DFT-r2SCAN run on lead silicide PbSi3 (P-4m2) finished: atomic volume = 24.6 A^3/atom
DFT-PBEsol run on CuPt-ordered In2PAs (R3m) (remark: without LO-TO splitting) finished: top zone-centre optical mode = 300 cm^-1
DFT-PBE run on Ir-Co-Ga-Sn compound IrCo12Ga2Sn (P4/mmm) finished: unit-cell edge length a = 3.659 Å, lattice constant c = 14.28 Å
optB88-vdW run on MoWSe2Te2 (P3m1) finished: atomic volume = 24.4 A^3/atom
DFT-PBE run on cobalt platinum telluride Co3PtTe4 (P2/m) finished: average distance from the Pt site to its 8 nearest neighbors = 2.760 Å
MACE-MPA-0 (machine-learned potential) run on ruthenium cobalt silicide RuCoSi2 (P21), -3% biaxial strain in the (001) plane finished: energy difference ΔE with respect to the unstrained lattice = 26.06 meV/atom, mean biaxial stress (tension positive) = -12.01 GPa
DFT-PBE run on cesium tungsten selenide CsW2Se6 (Fd-3m) finished: atomic volume = 32.5 A^3/atom
TPSS run on B3NPAs (P3m1) finished: computed band gap Eg = 0.00 eV
DFT-PBE run on Pt2Ni2GeSi3 (Pm) finished: unit-cell edge length a = 5.416 Å, unit cell dimension b = 3.531 Å, lattice constant c = 5.941 Å, crystal density = 9.712 g cm⁻³, average distance from each atom to its closest neighbor = 2.354 Å, cell angle beta (conventional cell) = 90.29 deg
DFT-PBE run on D022 titanium trialuminide finished: electronic density of states near the Fermi level (within about 0.2 eV) = 0.448 states/eV per atom, Fermi velocity averaged over the Fermi surface = 4.534 10⁵ m/s
MACE-MPA-0 (machine-learned potential) run on magnesium cadmium zinc oxide MgCd3Zn3O7 (Cm) (remark: without LO-TO splitting) finished: top zone-centre optical mode = 513 cm^-1
DFT-PBE run on bismuth nickel oxide (BiNiO3) (R3c), no spin (remark: doubtful) finished: lattice constant c = 13.39 Å